gas-phase reaction RuCpH(CO)2 → RuCp(CO)2 + H
functional: PBE0-D3(BJ)
Ru-H bond distance to the departing ligand in the reactant complex: 1.588 Å
summed Wiberg-Mayer bond order to the departing ligand: 0.69
relaxed force constant of the bond that breaks: 251 N/m
net charge on the dissociating ligand in the undissociated reactant from Bader analysis: -0.13 e
ΔE_elec for dissociation into unrelaxed fragments: 322 kJ/mol